Simulation summary

r2SCAN meta-GGA predicts that platinum incorporated on the ruthenium sublattice in ruthenium aluminide [Pm-3m] (remark: not checked against measurements) has a formation energy above that of the most favorable Pt site, at the Ru-rich extreme where the formation energy of a native defect falls to zero of 0.00 eV, a formation energy above that of the most favorable Pt site, at the Al-rich extreme where the formation energy of a native defect falls to zero of 0.00 eV and an E$_f$ − E$_f$,min for Pt sites at mid-range chemical potentials of 0.00 eV.

DFT (PBEsol) gives Pt on Si's site in WSi2 [I4/mmm] (remark: not checked against measurements) a formation energy above that of the most favorable Pt site, at the W-rich extreme where the formation energy of a native defect falls to zero of 0.00 eV, a formation energy above that of the most favorable Pt site, at the Si-rich extreme where the formation energy of a native defect falls to zero of 4.03 eV and an E$_f$ − E$_f$,min for Pt sites at mid-range chemical potentials of 0.08 eV.

DFT (PBEsol) gives platinum incorporated on the silicon sublattice in vanadium disilicide [P6$_2$22] (remark: not checked against measurements) a formation energy above that of the most favorable Pt site, at the V-rich extreme where the formation energy of a native defect falls to zero of 0.00 eV, a formation energy above that of the most favorable Pt site, at the Si-rich extreme where the formation energy of a native defect falls to zero of 3.99 eV and an E$_f$ − E$_f$,min for Pt sites at mid-range chemical potentials of 1.34 eV.